Computed values

Ca5Ga3 [Fmmm], Ba substituting for Ca (4-fold site), 1 in 20 | HSE12s | density of states N(E) averaged over approximately EF ± 0.4 eV 0.586 states/eV per atom
Ti4NbMo3C4 [R3m] | r2SCAN meta-GGA | density of states N(E) averaged over approximately EF ± 0.4 eV 0.754 states/eV per atom
Fr2AlSb2 [C2/c, monoclinic], Cd_Al, sublattice concentration 1/6 | mBEEF (remark: doubtful: the average over energy may be far from the value at the Fermi level itself, and can even change the other way) | density of states N(E) averaged over approximately EF ± 0.4 eV 0.828 states/eV per atom
Rb3Bi, (110) film, about 10 Å thick | DFT (PBEsol) (remark: doubtful) | electron work function 2.6 eV
RbFeS2O8 [P-3, trigonal], Fe_S⁰, 36-atom host supercell | HSE06 hybrid DFT (remark: not the ground state) | computed maximum gap around the Fermi energy 3.094 eV | computed gap between the highest occupied and lowest unoccupied levels 3.094 eV | total magnetic moment per cell 17 μB | maximum site-projected spin moment 4.200 μB
Ir4CuNi3 [Fmm2, orthorhombic] | PET-OMat-S (machine-learned potential) | volume 13 A^3/atom
Pd7SnP2Te2 [I4/mmm, tetragonal], Sb_Te, sublattice concentration 1/4 | MACE-MPA-0 (machine-learned potential) | energy of substitution 0.1 eV
CrWN2 [Cm], Fe substituting for Cr, 1 in 8 | MACE-MPA-0 (machine-learned potential) | energy of substitution 0.5 eV
NiBi2F8 [C2/m, monoclinic] | r²SCAN+rVV10 (remark: not the ground state) | computed Eg 2.7 eV
Sc6RuBi2 [P-62m, hexagonal], Ru_Bi⁰, 27-atom host supercell | r²SCAN+SOC | density of states N(E) averaged over approximately EF ± 0.4 eV 0.902 states/eV per atom
Pt2SeS [P42] | HSE06 hybrid DFT | volume 18 A^3/atom
ZrSnMoSe6 [P-31c, trigonal] | rev-vdW-DF2 (remark: doubtful: the cell and its end members may not have kept one structure) | formation energy referenced to the P-31c phases of ZrSn2Se6 and ZrMo2Se6 22.79 meV atom⁻¹